ordered InSb0.25P0.75 in No. 215
functional: LDA
E_form: -0.14 eV atom⁻¹